Calculated properties

crystal & case & functional & result \\
\hline
gas-phase reaction between TaCl$_{5}$ and GeH$_{3}$ yielding TaCl$_{4}$ and GeH$_{3}$Cl by abstraction & - & ωB97X-D3(BJ) & reacting Ta-Cl bond length in reactant 1 2.27 Å; MBO of the reacting Ta–Cl bond in reactant 1 1.22; atomic charge of Ta in the first reactant from Hirshfeld population analysis 0.61 e \\
gas-phase ligand exchange between TaH(CH$_{3}$)$_{3}$Cl and SiH$_{4}$ to form TaH$_{2}$(CH$_{3}$)$_{3}$ and SiH$_{3}$Cl & - & ωB97X-D3(BJ) & reacting Ta-Cl bond length in reactant 1 2.30 Å; MBO of the reacting Ta–Cl bond in reactant 1 1.09; atomic charge of Ta in the first reactant from Hirshfeld population analysis 0.65 e; internuclear distance of the reacting Si–H bond in the second reactant 1.48 Å; MBO of the reacting Si–H bond in reactant 2 0.96; Hirshfeld atomic charge q(Si) in the second reactant 0.29 e \\
abstraction saddle point of the gas-phase reaction TaCl$_{5}$ + GeH$_{3}$ → TaCl$_{4}$ + GeH$_{3}$Cl & S = 1/2 pathway & ωB97X-D3(BJ) & length of the breaking Ta–Cl bond 2.40 Å; MBO of the breaking Ta–Cl bond 0.90; r(Ge–Cl) for the bond being formed 2.84 Å; Mayer bond order of the forming Ge-Cl bond 0.20 \\